DFT results

Si(100)-(2×1), with one OH and one H on each dimer, and every OH on the same side of the row, Hf atom (in C6H16HfN2; bonded to 2 N, and to 2 O of the surface) of the adsorbed product of the step O-H* + O-Hf(NEtMe)3* → (O)2Hf(NEtMe)2* + HNEtMe (earlier: Hf(NEtMe)4 binds at O-H and loses NEtMe as HNEtMe), coverage 0.85 per nm² by r2SCAN on r2SCAN+rVV10 geometries (remark: the product may have lower forms) -> Q_Bader of Hf (ground state) 2.42 e